First-principles data

At the PET-MAD-S 1.6 (machine-learned potential) level, LiAgIn2Se3Te (P1) shows a cell volume per atom of 28.6 Å3/atom.